compound & symmetry & method & remark & result \\
\hline
Cu$_2$Cr$_3$HfS$_8$ & Pmna & r2SCAN meta-GGA & - & average QTAIM charge of Cu 0.64 e; average QTAIM charge of Cr 1.40 e; average QTAIM charge of Hf 2.23 e; average QTAIM charge of S -0.96 e \\
Hf$_6$Ru$_5$Rh & Immm & r2SCAN meta-GGA & - & average interband dielectric loss factor ε″ over the 800–2500 nm band 30 \\
Ba$_2$Sr$_3$Mg$_4$ & P-3m1 & r2SCAN meta-GGA & metallic, and in good metals electrons carry most of the heat & bulk modulus divided by modulus of rigidity 2.09; longitudinal wave speed c$_L$ 3.10 km/s; speed of sound (transverse waves) 1.67 km/s; mean sound speed 1.87 km/s; T$_{Debye}$ 161 K; theoretical minimum κ$_L$ 0.30 W/m-K \\
Fr$_2$LaF$_6$ & P-62m & r2SCAN meta-GGA & - & E$_{form}$ -3.23 eV per atom \\
LaBiCu2O2S2 & P4mm & r2SCAN meta-GGA & - & ΔE(VB1–VB2) 0.00 eV \\
Rb$_4$U$_3$O$_8$(AsO$_4$)$_2$ & P2$_1$/m & r2SCAN meta-GGA & - & elastic stiffness constant C$_{44}$ 32.1 GPa; elastic stiffness constant C$_{55}$ 16.0 GPa; elastic stiffness constant C$_{66}$ 14.5 GPa; elastic stiffness constant C$_{15}$ 1.7 GPa; elastic stiffness constant C$_{25}$ 1.7 GPa; elastic stiffness constant C$_{35}$ -1.6 GPa \\
Sm$_3$Si$_2$O$_8$Cl & Pnma & r2SCAN meta-GGA & - & occupation n_3p per Cl atom 5.4; DOS-weighted average of E − E$_{VBM}$ over occupied Cl 3p states -2.38 eV \\
B4 Er1 Mo1 & Pbam, #55 & r2SCAN shifted to the HSE06 gap & 4f levels left out & calculated absorption onset energy minus bandgap 0.15 eV; direct optical absorption onset E$_{onset}$ at 10 μm⁻¹ 0.98 eV; coefficient of direct absorption for 589 nm light 55 per μm; maximum theoretical PV efficiency for a 0.5-micrometer-thick absorber (direct absorption only) 14.9 % \\
CaMgS$_2$ & P4/mmm & r2SCAN meta-GGA & - & B$_0$ 68 GPa \\
Sr$_3$Sn$_2$N$_2$ & I4/mmm & r2SCAN meta-GGA & - & modulus of rigidity 37.0 GPa; E-modulus 90.5 GPa; Poisson ratio (ν) 0.22; D$_{calc}$ 5.28 g cm⁻³; bulk modulus 53.4 GPa; universal anisotropic index 0.15 \\
K$_5$AuO$_2$Br$_2$ & Pbam & r2SCAN+rVV10 & - & average Bader volume of K 20.6 Å^3; average Bader volume of Au 30.6 Å^3; average Bader volume of O 16.7 Å^3; average Bader volume of Br 43.3 Å^3 \\
SrPd$_4$Pt & Cmmm & r2SCAN meta-GGA & - & density of states at the Fermi level 0.84 per eV per atom \\
Sr$_3$MgPt$_3$ & Cmcm & r2SCAN meta-GGA & - & E$_{form}$ -0.86 eV per atom \\
NaNiInCl$_6$ & P-31c & r2SCAN+U & - & average QTAIM charge of Na 0.90 e; average QTAIM charge of Ni 1.19 e; average QTAIM charge of In 1.76 e; average QTAIM charge of Cl -0.64 e \\
Ba3Al2ThO8 & P-3m1 & r2SCAN meta-GGA & - & E$_{form}$ -3.31 eV per atom \\
NaScBr3 & P-1 & r2SCAN+rVV10 & - & effective mass of holes at 6° to the ac-plane normal 4.7 mₑ; effective hole mass along a direction tilted 7° from the c axis 15 mₑ \\
La2PtSi3 & P6/mmm & r2SCAN meta-GGA & - & interband imaginary permittivity ε″ at 3 eV 13; interband imaginary permittivity ε″ at 5 eV 9.4 \\
Mn$_2$Pd$_5$Pt$_5$ & C2/m & r2SCAN meta-GGA & - & occupation n_3d per Mn atom 5.4; barycentre of the filled part of the Mn 3d band referenced to the Fermi energy -2.88 eV; occupation n_4d per Pd atom 9.3; barycentre of the filled part of the Pd 4d band referenced to the Fermi energy -2.83 eV; occupation n_5d per Pt atom 9.0; barycentre of the filled part of the Pt 5d band referenced to the Fermi energy -3.16 eV \\
SnB2O3F2 & P31m & r2SCAN meta-GGA & - & bulk modulus divided by modulus of rigidity 1.25; longitudinal wave speed c$_L$ 5.47 km/s; speed of sound (transverse waves) 3.40 km/s; mean sound speed 3.75 km/s; T$_{Debye}$ 509 K; theoretical minimum κ$_L$ 1.4 W/m-K \\
Pb$_2$GeF$_8$ & C2/m & r2SCAN meta-GGA & - & occupation n_6s per Pb atom 1.9; DOS-weighted average of E − E$_{VBM}$ over occupied Pb 6s states -3.97 eV; occupation n_6p per Pb atom 0.6; DOS-weighted average of E − E$_{VBM}$ over occupied Pb 6p states -3.19 eV; occupation n_4s per Ge atom 0.5; DOS-weighted average of E − E$_{VBM}$ over occupied Ge 4s states -7.97 eV \\
NbVS2 & Pnma & r2SCAN meta-GGA & - & total magnetic moment per atom 0.00 μB/atom \\
Ba$_3$CdTc$_2$O$_9$ & P-3m1 & r2SCAN meta-GGA & - & first-neighbor distance r(Tc–O) 1.91 angstrom; first-neighbor distance r(Cd–O) 2.24 angstrom; first-neighbor distance r(Ba–O) 2.87 angstrom \\
K$_2$LiMnO$_4$ & C2/m & HSE06 hybrid DFT & - & calculated lowest direct bandgap 3.66 eV \\
Ra$_2$PCl & R-3m & r2SCAN+rVV10 & - & distance to the convex hull 0.0 meV per atom; cohesive energy 3.90 eV per atom; D$_{calc}$ 5.65 g cm⁻³; heat of formation with spin-orbit effects included -1.851 eV per atom \\